First-principles data

Crystal; Symmetry; Case; Functional; Remark; Result
bare Si(111), with adatoms and rest atoms (2×2); -; "Mo atom (in ClMoO2; bonded to 2 O and Cl, and to Si of the surface) of reacted MoO2Cl2 (split into ClMoO2 (on Si) and Cl (on Si)), adsorption density 0.65 nm⁻²"; PBEsol ΔSCF on r2SCAN+rVV10 geometries; "its lab check passed, but had no case like this; the real surface's full reconstruction is left out; its calibration, in a metal, may not carry over; other products may be lower; less sure, as electrons probably drifted into a level that the hole pulls down; about the mean of a spin-split line; less sure for a transition metal in a compound"; Mo 3d5/2 binding energy (referenced to the vacuum level of the adsorbate-free surface, calibrated to one measured line) 233.76 eV
boron monoarsenide (BAs); F4̄3m, #216; mode I cleavage on (111), cleaved between atomic layers 2.07 Å apart, one surface B-terminated and the other As-terminated; PBEsol on rescaled r2SCAN geometries; "not checked against measurements; may depend on the slab's thickness"; "relaxed W_sep (1×1 cell, total for the two surfaces) 4.22 J/m2; unrelaxed work of separation (both surfaces combined) 4.65 J/m2"
BN; -; recoiling N atom, hexagonal BN structure, bonded to 3 B, 192-atom cell at 0 K, at r2SCAN+rVV10's lattice, kicked along [0.76 -1 0.24 -0.22], 24° from pointing at a bonded neighbour, on a line that passes 0.6 Å from the B atom 1.3 Å ahead, one trajectory after a recoil of 32.6 eV; r2SCAN molecular dynamics; -; "instantaneous KE of the primary recoil (t = 2.66 fs) 21.85 eV; instantaneous KE of the primary recoil (t = 3.76 fs) 14.11 eV; instantaneous KE of the primary recoil (t = 5.73 fs) 10.15 eV; instantaneous KE of the primary recoil (t = 8.14 fs) 8.73 eV; instantaneous KE of the primary recoil (t = 11.53 fs) 6.94 eV; instantaneous KE of the primary recoil (t = 18.23 fs) 4.93 eV"
antipolar orthorhombic (Pbca) ZrO2 with uncompensated vacancies on 1.56% of the O sites; -; clamped to the polar phase's (111) plane at +2% biaxial strain, in its own lowest orientation, Zr32O63 cell; HSE06 on r2SCAN+rVV10 geometries; not checked against measurements; "highest occupied electronic level measured from that of the polar Pca2_1 film, with energies lined up at the anions -0.02 eV; CBO with respect to the polar Pca21 film, aligned at the anions -0.09 eV"